Crystal & System & Functional & CBM depth below vacuum [eV] \\
\hline
NbOBrI & ultrathin sheet, +0.75% biaxial strain in its plane & PBEsol & 4.76 \\